Calculated properties

amorphous InGaZnO₄ cooled from the melt at 270 K/ps, O atom (bonded to 1 In and 2 Ga at 1.84 to 2.21 Å), undefected host, quenched structure no. 3 / DFT-r2SCAN (remark: such values missed their lab check; a learned potential made the glass) / quadrupole coupling C_Q of ¹⁷O: 6.70 MHz / field-gradient asymmetry η: 0.32